First-principles data

When P21/m HfTe3(10-1) on I-42d AgAlTe2(101) is calculated with r²SCAN+rVV10, the shortest distance across is 2.81 Å and the interface dipole is -0.316 eV.
When rhombohedral RbLaS₂ (101̄4)/tetragonal Si₃Ge (110) [diamond structure (100)], coincidence cell 2 is calculated with r²SCAN+rVV10, the shortest distance across is 2.16 Å and the interface dipole is -2.07 eV.